When HfSn3SSe7 (space group P3m1) is calculated with TASK, the calculated band gap is 1.23 eV.

We ran r²SCAN on vanadium tantalum niobium carbide (VTa2NbC4) (space group #123) and found that its calculated band gap is 0.00 eV.

We ran HISS on titanium silver fluoride (TiAgF6) (space group #2) and found that its calculated band gap is 3.86 eV.

When AgCu5 (space group P4/mmm) (at 10 GPa) is calculated with HISS, the lowest zone-center optical phonon frequency (negative if imaginary) is 84.90 cm-1.

When Zn2GeTe4 (space group #121) (+1.5% uniaxial strain along [100]) is calculated with B3PW91, the calculated direct gap Eg,dir is 2.138 eV.

We ran GGA-PBEsol on LaZnN (space group P42/mmc) and found that its calculated band gap is 0.00 eV.

When Bi2SbS (space group #166) is calculated with WC, the N(E) within ~0.2 eV of EF is 0.504 states/eV per atom and the average Fermi velocity is 9.813 10⁵ m/s.

We ran PET-OMat-S (machine-learned potential) on Sn2P2TeSe (space group #44) (remark: without LO-TO splitting) and found that its highest phonon wavenumber at q = 0 (without LO–TO splitting) is 482 cm-1.

We ran r²SCAN on NaTlZnS2 (space group C2/m) (on the lattice of NaTlCdS2) and found that its ⟨dNN⟩ is 2.597 angstrom and its avg. NN distance at the Zn site (4 neighbors) is 2.442 angstrom.

When BeZn2Ge3As6 (space group C2) is calculated with SevenNet-0 (machine-learned potential) (remark: without LO-TO splitting), the highest phonon wavenumber at q = 0 (without LO–TO splitting) is 425 cm-1.

When Al5As3Se3 (space group Pmm2) is calculated with PBEsol+D3(BJ), the ΔHf is -0.52 eV/atom.

When lanthanum yttrium molybdenum nitride (LaYMo2N6) (space group #6) (-1.2% uniaxial strain along [001]) is calculated with r²SCAN, the longest Y bond length in the first coordination shell is 2.443 angstrom and the average lateral strain is 0.340 %.